{"compound": "Co4CuGa11", "space_group": "P2/m", "method": "r2SCAN", "heat of formation [eV per atom]": -0.18}
{"compound": "GeIn7O8Pt", "space_group": "F-43m", "method": "r2SCAN", "imaginary part of the dielectric constant due to interband transitions at 0.5 eV": 0.02, "imaginary part of the dielectric constant due to interband transitions at 0.75 eV": 0.12, "imaginary part of the dielectric constant due to interband transitions at 1 eV": 0.25, "imaginary part of the dielectric constant due to interband transitions at 1.25 eV": 0.40, "imaginary part of the dielectric constant due to interband transitions at 1.5 eV": 0.46, "imaginary part of the dielectric constant due to interband transitions at 2 eV": 5.7}
{"compound": "C11H9Cl2NO6", "space_group": "P-1", "method": "r2SCAN+rVV10", "hole mass mh at 14 degrees from [110] [m_e]": 5.3, "hole mass mh at 3 degrees from [1−10] [m_e]": 7.6}
{"compound": "In5Sc", "space_group": "Cmmm", "method": "r2SCAN", "ρλ along the worst axis [×10⁻¹⁶ Ω m²]": 12.9}